With r2SCAN molecular dynamics, we obtain for a primary knock-on silicon atom in carborundum (space group No. 186) (4H polytype, PKA on one of the inequivalent sites with 4 C nearest neighbors, 192-atom supercell at 0 K, recoil along [1 -0.61 -0.39 0.7], 33° from the direction to a bonded neighbor, impact parameter 0.7 Å with the Si atom 3.0 Å ahead) (remark: not checked against measurements) a threshold displacement energy (for any lasting damage) of 77.5 eV and a threshold displacement energy (for a Frenkel pair, not necessarily of the struck atom) of 84.8 eV.